First-principles data

| crystal | system | functional | remark | ΔE vs. wurtzite film [meV per formula unit] |
|---|---|---|---|---|
| Zn-Ti co-doped h-BN-like AlN (8.33% Zn, 8.33% Ti of cation sites), constrained to be planar | epitaxially strained to the (0001) plane of the wurtzite phase at 0% biaxial strain, single Al40Zn4Ti4N48 SQS | GGA-PBEsol | not checked against measurements | 318.3 |
| layered hexagonal (held flat) Al0.75Sc0.25N with O on 6.25% of the anion sites and compensating vacancies on 2.08% of the cation sites | clamped to the wurtzite phase's (0001) plane at +3% biaxial strain, one quasi-random Al35Sc12N45O3 cell | GGA-PBEsol | not checked against measurements | 76.1 |
| Ca-Zr co-doped h-BN-like GaN (8.33% Ca, 8.33% Zr of cation sites), constrained to be planar | epitaxially strained to the (0001) plane of the wurtzite phase at 0% biaxial strain, single Ga40Ca4Zr4N48 SQS | HSE06 on r2SCAN+rVV10 geometries | not checked against measurements | 439.2 |
| layered hexagonal ZnO alloyed with Be (8.33% of the cation sublattice), flat layers imposed | epitaxially strained to the (0001) plane of the wurtzite phase at +2% biaxial strain, single Zn44Be4O48 SQS | r2SCAN meta-GGA | not checked against measurements | 162.8 |